| Compound | Case | Theory | Remark | Core-level O 1s binding energy (from the vacuum level of the adsorbate-free surface, calibrated to one measured line) [eV] | Core-level O 1s binding-energy shift (relative to the substrate's own line) [eV] |
|---|---|---|---|---|---|
| α-cristobalite SiO2(101) with 4.9 single silanols per nm² | surface O atom (bonded to 2 Si, and to Hf of the adsorbate; 1.3 Å below the adsorbate-free surface's top heavy atom) beside intact adsorbed HfCl4, coverage 0.61 per nm² | PBEsol ΔSCF on r2SCAN+rVV10 geometries | its lab check passed, but had no case like this | 538.90 | 0.96 |